We ran HSE06 on the (110) surface plane of AgNiSc2 (P4/mmm) (thickness t = 9.0 Å) and found that its DOS near EF (about ±0.2 eV) is 0.612 states/eV per atom. When neutral Sc on the Mg site (Sc_Mg) (next to 4 Mg and 4 Zn) in Mg2ScZn (F-43m) (32-atom supercell) is calculated with r2SCAN, the mean radial shift ⟨Δr⟩ of the defect's first neighbours (negative if inward) is -0.001 angstrom and the largest displacement of a host atom is 0.024 angstrom.